Simulation summary

With ωB97X-D3(BJ), we obtain for gaseous Co(O)H2⁻ (triplet, anion of: dihydridooxocobalt) (remark: a ground state's spin is unsure) a minimum H atomic spin population (Hirshfeld) of -0.06 and a highest hydrogen atomic spin population (Hirshfeld) of 0.01.